| formula | space group | measured | method | result |
|---|---|---|---|---|
| Li2RhGa | F-43m | - | r2SCAN meta-GGA | calculated density 5.91 g/cm3; formation energy ΔEcp relative to the most competing phases -45 meV per atom; cohesive energy Ec 3.35 eV per atom; DOS at the Fermi level 0.31 per eV per atom |
| Ca2BiO2(AsO4) | Cmc21 | - | r2SCAN+rVV10 | calculated density 5.29 g/cm3; formation energy ΔEcp relative to the most competing phases -31 meV per atom; cohesive energy Ec 5.07 eV per atom |
| sphalerite (zinc sulphide) | - | density 4.09 g/cm³ (α, cubic, 293 K), cohesive energy 609 kJ/mol (zinc blende) | r2SCAN+rVV10 | calculated density 4.18 g/cm3; formation energy ΔEcp relative to the most competing phases -571 meV per atom; cohesive energy Ec 3.35 eV per atom |
| monoclinic Hf₄CO | P2₁/c | - | r2SCAN+rVV10 | calculated density 13.19 g/cm3; formation energy ΔEcp relative to the most competing phases 58 meV per atom; cohesive energy Ec 7.55 eV per atom; DOS at the Fermi level 0.30 per eV per atom |
| almandine (Al₂Fe₃Si₃O₁₂) | - | density 4.25 g/cm³ (almandite (garnet)) | r2SCAN+U | calculated density 4.31 g/cm3; formation energy ΔEcp relative to the most competing phases -2 meV per atom |
| Ba4TiO6 | R-3c | - | r2SCAN meta-GGA | calculated density 5.99 g/cm3; formation energy ΔEcp relative to the most competing phases 69 meV per atom; cohesive energy Ec 5.75 eV per atom |
| Y3HfN4 | C2/m | - | r2SCAN meta-GGA | calculated density 7.60 g/cm3; formation energy ΔEcp relative to the most competing phases 2 meV per atom; cohesive energy Ec 6.71 eV per atom; DOS at the Fermi level 0.15 per eV per atom |
| tetragonal Al₂CS | I4̄2d | - | r2SCAN meta-GGA | calculated density 2.67 g/cm3; formation energy ΔEcp relative to the most competing phases -23 meV per atom; cohesive energy Ec 5.16 eV per atom |
| tetragonal ordered ZnSn₀.₅Ge₀.₅As₂ | I4̄ | - | r2SCAN meta-GGA | calculated density 5.40 g/cm3; formation energy ΔEcp relative to the most competing phases 6 meV per atom; cohesive energy Ec 2.93 eV per atom |
| cubic Mo₇Zr | Im3̄m | - | r2SCAN meta-GGA | calculated density 9.77 g/cm3; formation energy ΔEcp relative to the most competing phases 52 meV per atom; cohesive energy Ec 5.63 eV per atom; DOS at the Fermi level 0.50 per eV per atom |
| tetragonal Hg₆Hf | P4/mmm | - | r2SCAN meta-GGA | calculated density 14.26 g/cm3; formation energy ΔEcp relative to the most competing phases 113 meV per atom; cohesive energy Ec 1.23 eV per atom; DOS at the Fermi level 0.38 per eV per atom |
| tetragonal samarium(III) arsenate (SmAsO₄) | I4₁/a | - | r2SCAN meta-GGA | calculated density 6.52 g/cm3; formation energy ΔEcp relative to the most competing phases -261 meV per atom |
| MnC6H2O4N2·2H2O | P-1 | - | r2SCAN meta-GGA | calculated density 2.01 g/cm3; formation energy ΔEcp relative to the most competing phases 154 meV per atom; cohesive energy Ec 5.00 eV per atom |
| V2Al3 | P4/m | - | r2SCAN meta-GGA | calculated density 4.25 g/cm3; formation energy ΔEcp relative to the most competing phases 59 meV per atom; DOS at the Fermi level 0.66 per eV per atom |
| Na6MgO4 | P63mc | - | r2SCAN+rVV10 | calculated density 2.64 g/cm3; formation energy ΔEcp relative to the most competing phases 15 meV per atom; cohesive energy Ec 3.49 eV per atom |
| orthorhombic Ta₂HfC₂ | Immm | - | r2SCAN meta-GGA | calculated density 13.70 g/cm3; formation energy ΔEcp relative to the most competing phases 87 meV per atom; cohesive energy Ec 8.26 eV per atom; DOS at the Fermi level 0.28 per eV per atom |
| monoclinic ordered CuGaTe₁.₅S₀.₅ | C2 | - | r2SCAN meta-GGA | calculated density 5.68 g/cm3; formation energy ΔEcp relative to the most competing phases 30 meV per atom; cohesive energy Ec 3.31 eV per atom |
| monoclinic Mo₄Y₂O₁₅ | P2₁/c | - | r2SCAN meta-GGA | calculated density 3.98 g/cm3; formation energy ΔEcp relative to the most competing phases -3 meV per atom; cohesive energy Ec 6.10 eV per atom |
| hexagonal Au₃Sr₇ | P6₃mc | - | r2SCAN meta-GGA | calculated density 5.19 g/cm3; formation energy ΔEcp relative to the most competing phases -1 meV per atom; cohesive energy Ec 2.82 eV per atom; DOS at the Fermi level 0.70 per eV per atom |
| orthorhombic Cu₅Pd₇Y | Imm2 | - | r2SCAN meta-GGA | calculated density 10.10 g/cm3; formation energy ΔEcp relative to the most competing phases 14 meV per atom; cohesive energy Ec 4.36 eV per atom; DOS at the Fermi level 0.27 per eV per atom |
| triclinic Ti₈O₁₃ | P1̄ | - | r2SCAN+U+rVV10 | calculated density 4.28 g/cm3; formation energy ΔEcp relative to the most competing phases 7 meV per atom |
| orthorhombic SnCaSr | Pnma | - | r2SCAN meta-GGA | calculated density 3.90 g/cm3; formation energy ΔEcp relative to the most competing phases -36 meV per atom; cohesive energy Ec 3.19 eV per atom |
| orthorhombic ThY₃As₄ | Cmmm | - | r2SCAN meta-GGA | calculated density 6.54 g/cm3; formation energy ΔEcp relative to the most competing phases 1 meV per atom; cohesive energy Ec 5.50 eV per atom; DOS at the Fermi level 0.22 per eV per atom |
| orthorhombic Cd₃Ag₄Li₄ | Immm | - | r2SCAN meta-GGA | calculated density 6.93 g/cm3; formation energy ΔEcp relative to the most competing phases 14 meV per atom; cohesive energy Ec 2.09 eV per atom; DOS at the Fermi level 0.27 per eV per atom |
| monoclinic Tm₂CaTe₄ | P2/m | Tm2CaTe4 (rhombohedral): density 6.27 g/cm³ | r2SCAN meta-GGA | calculated density 6.21 g/cm3; formation energy ΔEcp relative to the most competing phases 9 meV per atom |
| K3In4Bi4 | I4/mmm | - | DFT-LDA | calculated density 6.16 g/cm3; formation energy ΔEcp relative to the most competing phases 26 meV per atom; DOS at the Fermi level 0.28 per eV per atom |
| GeTe | Pnma | GeTe (R3m): density 6.19 g/cm³ (298 K), cohesive energy 589 kJ/mol (heats of formation) | r2SCAN+rVV10 | calculated density 5.87 g/cm3; formation energy ΔEcp relative to the most competing phases 57 meV per atom; cohesive energy Ec 3.29 eV per atom |
| monoclinic V₆C₅ | C2/m | - | r2SCAN meta-GGA | calculated density 5.70 g/cm3; formation energy ΔEcp relative to the most competing phases -22 meV per atom; cohesive energy Ec 6.67 eV per atom; DOS at the Fermi level 0.56 per eV per atom |
| hexagonal Ru₃Ni | P6₃/mmc | - | r2SCAN meta-GGA | calculated density 11.75 g/cm3; formation energy ΔEcp relative to the most competing phases 119 meV per atom; cohesive energy Ec 5.77 eV per atom; DOS at the Fermi level 1.09 per eV per atom |
| dimorphite (tetraarsenic trisulfide) | - | density 3.55 g/cm³ (α-dimorphite, directly measured density) | r2SCAN+rVV10 | calculated density 3.60 g/cm3; formation energy ΔEcp relative to the most competing phases 14 meV per atom; cohesive energy Ec 3.19 eV per atom |
| tetragonal AgSmSe₂ | P4̄2₁m | - | r2SCAN meta-GGA | calculated density 6.70 g/cm3; formation energy ΔEcp relative to the most competing phases -6 meV per atom |
| Zr3ZnN | Cmcm | - | r2SCAN meta-GGA | calculated density 6.86 g/cm3; formation energy ΔEcp relative to the most competing phases -55 meV per atom; cohesive energy Ec 5.67 eV per atom; DOS at the Fermi level 0.68 per eV per atom |